DFT results

1. ZrW₃S₇Te (#156), +0.8% (0001) biaxial strain: r2SCAN+D3(BJ) average DOS within approximately ±0.4 eV of the Fermi level 0.162 states/eV per atom, elastic strain energy 1.914 meV per atom, ⟨σ∥⟩ (tension positive) 1.977 GPa
2. AuNi₂Pd₉ (#123), pressurized to 6 GPa: PBEsol average DOS within approximately ±0.4 eV of the Fermi level 1.465 states/eV per atom, spin polarisation near the Fermi level -30.98 %, largest local spin magnetic moment μ_spin 0.805 μB, magnetocrystalline anisotropy energy (MAE, easy axis positive) 0.002 meV per atom, K_MCA (> 0 for an easy axis) 0.025 MJ/m³, orbital magnetic moment of the most magnetic element 0.100 μB
3. SnCuMn (#62): r2SCAN average DOS within approximately ±0.4 eV of the Fermi level 0.493 states/eV per atom, spin polarisation near the Fermi level -39.84 %, largest local spin magnetic moment μ_spin 3.872 μB
4. C₂Cl₄N₃Bi (#63): r2SCAN+D3(BJ) average DOS within approximately ±0.4 eV of the Fermi level 0.478 states/eV per atom
5. In₈C₄S₂TeSe (#44): PBEsol average DOS within approximately ±0.4 eV of the Fermi level 0.255 states/eV per atom
6. Hf2TaNbS8 (P3m1): r2SCAN average DOS within approximately ±0.4 eV of the Fermi level 0.338 states/eV per atom
7. Cd4Cu2S5O (C2/m), on the lattice of Ca4Cu2S5O: HSE06 average DOS within approximately ±0.4 eV of the Fermi level 0.115 states/eV per atom
8. WNb₅C₃N₃ (#156): BLYP average DOS within approximately ±0.4 eV of the Fermi level 0.389 states/eV per atom
9. Ru₄Zr₂HfGe₂Si₂ (#71): BLYP average DOS within approximately ±0.4 eV of the Fermi level 0.635 states/eV per atom
10. Bi₂Al₆Ti₁₅As (#69): rev-vdW-DF2 average DOS within approximately ±0.4 eV of the Fermi level 0.944 states/eV per atom
11. Pt₄SnS₇Se₃ (#156): LDA average DOS within approximately ±0.4 eV of the Fermi level 0.116 states/eV per atom
12. MnIn₃Mg₂S₈ (#166): PBEsol+SOC average DOS within approximately ±0.4 eV of the Fermi level 0.151 states/eV per atom, largest local spin magnetic moment μ_spin 3.741 μB, largest single-atom μ_orb (magnitude) 0.000 μB
13. Si₄CSn₂Ge (#1), ordered, space group Cm, 67% unlike pairs: HISS average DOS within approximately ±0.4 eV of the Fermi level 0.125 states/eV per atom
14. Hg₁₂RbCs₂As₉ (#65): r2SCAN average DOS within approximately ±0.4 eV of the Fermi level 0.334 states/eV per atom
15. Co₂Cr₂VNb₃ (#63): r2SCAN average DOS within approximately ±0.4 eV of the Fermi level 0.882 states/eV per atom, energy relative to the ordered I4mm structure -15.25 meV per atom
16. Ag5Al7 (Amm2): SG4 average DOS within approximately ±0.4 eV of the Fermi level 0.295 states/eV per atom
17. NbMo₂VS₈ (#10): PBEsol average DOS within approximately ±0.4 eV of the Fermi level 0.645 states/eV per atom
18. Pt5Ni3 (Cmmm), spins alternating (100) planes: r2SCAN average DOS within approximately ±0.4 eV of the Fermi level 1.382 states/eV per atom, largest local spin magnetic moment μ_spin 0.859 μB
19. Ca₂Sr₂Si₃GeN₄ (#6): HISS average DOS within approximately ±0.4 eV of the Fermi level 0.150 states/eV per atom
20. Co₄WTa (#164): PBEsol+SOC average DOS within approximately ±0.4 eV of the Fermi level 1.481 states/eV per atom
21. MnH₂ (manganese(II) hydride) (#139), pressurized to 10 GPa: r2SCAN (remark: not the ground state) average DOS within approximately ±0.4 eV of the Fermi level 0.335 states/eV per atom, largest local spin magnetic moment μ_spin 2.890 μB
22. Nb2MoO6 (P3): PBEsol average DOS within approximately ±0.4 eV of the Fermi level 0.553 states/eV per atom, energy relative to the P3̄1m ordering with 67% unlike pairs -47.90 meV per atom
23. PbZnY (#194), -1.5% (112̄0) biaxial strain: HSE06 average DOS within approximately ±0.4 eV of the Fermi level 0.138 states/eV per atom
24. NiCuO₂ (#47), +1% [010] uniaxial strain, lateral dimensions fixed: HSE06 average DOS within approximately ±0.4 eV of the Fermi level 0.198 states/eV per atom